Within r2SCAN, Al₃Ni₂O₁₂Y₃ (space group R-3) (remark: the magnetic order is undecided) is found to have a largest atom-resolved magnetic moment of 1.61 Bohr magnetons, a saturation magnetization of 0.11 T and an energy of the lowest non-ferromagnetic order relative to the ferromagnetic state of 0.0 meV per magnetic atom.
Within r2SCAN, CoMgMn₃Ni₃ (space group R-3m) is found to have a largest atom-resolved magnetic moment of 3.55 Bohr magnetons, a saturation magnetization of 1.65 T, an absolute value of the spin polarization at EF of 99 % and an energy of the lowest non-ferromagnetic order relative to the ferromagnetic state of 113 meV per magnetic atom.